Computed values

gas-phase dissociative ionization e⁻ + SiEt(NMe2) → SiEt + NMe2⁺ + 2 e⁻
functional: PBE0-D3(BJ)//ωB97X-D3(BJ)
remark: not checked against measurements; a ground state's spin is unsure; the ion is taken intact, though it has a lower isomer
thermochemical threshold Eth(0 K): 12.53 eV

gas-phase ion-pair formation e⁻ + RhMe(CO) → Rh(CO)⁺ + CH3⁻ + e⁻
functional: PBE0-D3(BJ)//ωB97X-D3(BJ)
remark: not checked against measurements
thermochemical threshold Eth(0 K): 10.14 eV

gas-phase dissociative ionization e⁻ + HfCp(OMe) → HfCp + OCH3⁺ (rearranged) + 2 e⁻
functional: ωB97M-V//ωB97X-D3(BJ)
remark: not checked against measurements; spin-contaminated
thermochemical threshold Eth(0 K): 12.43 eV

electron-induced heterolytic dissociation GaH₃(CO) → GaH₃⁻ + CO⁺ in the gas phase
functional: r2SCAN-D4//ωB97X-D3(BJ)
remark: not checked against measurements
thermochemical threshold Eth(0 K): 13.79 eV

gas-phase dissociative ionization e⁻ + SiBr(NMe2) → Si(NMe2)⁺ + Br + 2 e⁻
functional: CCSD(T)//ωB97X-D3(BJ)
remark: not checked against measurements
thermochemical threshold Eth(0 K): 10.16 eV

the gas-phase dissociative electron attachment e⁻ + SeHCl → SeCl⁻ + H
functional: CCSD(T)//ωB97X-D3(BJ)
remark: not checked against measurements
thermochemical threshold Eth(0 K): 0.58 eV

dissociation of an isolated Hf(O)H molecule into HfO and H⁻ upon capture of a free electron
functional: ωB97M-V//ωB97X-D3(BJ)
remark: not checked against measurements
thermochemical threshold Eth(0 K): 1.40 eV

dissociation of an isolated CF₃SH molecule into CF₃S and H⁻ upon capture of a free electron, parent molecule: trifluoromethanethiol
functional: B2GP-PLYP-D3(BJ)//ωB97X-D3(BJ)
remark: not checked against measurements
thermochemical threshold Eth(0 K): 3.23 eV

the gas-phase dissociative electron attachment e⁻ + (CF3CO)2O → CF3C(O)OC(O)CF2⁻ + F, parent molecule: trifluoroacetic anhydride
functional: B2GP-PLYP-D3(BJ)//ωB97X-D3(BJ)
remark: not checked against measurements
thermochemical threshold Eth(0 K): 2.18 eV

electron-induced heterolytic dissociation InCl₂(OH₂) → InCl₂⁻ + H₂O⁺ in the gas phase
functional: CCSD(T)//ωB97X-D3(BJ)
remark: not checked against measurements
thermochemical threshold Eth(0 K): 9.79 eV

gas-phase DEA reaction RuH₄ + e⁻ → RuH₃⁻ + H
functional: B2GP-PLYP-D3(BJ)//ωB97X-D3(BJ)
remark: not checked against measurements; a ground state's spin is unsure
thermochemical threshold Eth(0 K): 1.94 eV

gas-phase dissociative ionization e⁻ + HfCpH → HfCp + H⁺ + 2 e⁻
functional: ωB97M-V//ωB97X-D3(BJ)
remark: not checked against measurements; a ground state's spin is unsure; spin-contaminated; a structure keeps a stray imaginary mode
thermochemical threshold Eth(0 K): 16.55 eV

the gas-phase dissociative electron attachment e⁻ + IrO2 → IrO + O⁻
functional: r2SCAN-D4//ωB97X-D3(BJ)
remark: not checked against measurements; includes a large, rough spin-orbit shift; a ground state's spin is unsure
thermochemical threshold Eth(0 K): 4.29 eV

gas-phase dissociative electron attachment e⁻ + CoCp(CNMe) → CoCp⁻ + CNMe, CNMe: methyl isocyanide
functional: r2SCAN-D4//ωB97X-D3(BJ)
remark: not checked against measurements; a structure keeps a stray imaginary mode
thermochemical threshold Eth(0 K): 1.53 eV

gas-phase DEA reaction SiBrI₃ + e⁻ → SiBrI₂⁻ + I
functional: ωB97M-V//ωB97X-D3(BJ)
remark: not checked against measurements
thermochemical threshold Eth(0 K): -0.48 eV

the gas-phase dissociative ionization e⁻ + TaO(OH)3 → Ta(OH)3⁺ + O + 2 e⁻
functional: CCSD(T)//ωB97X-D3(BJ)
remark: not checked against measurements
thermochemical threshold Eth(0 K): 14.40 eV